First-principles data

1. orthorhombic Ca₃Cu₂O₅ (Immm, #71): PBEsol bulk modulus K 127 GPa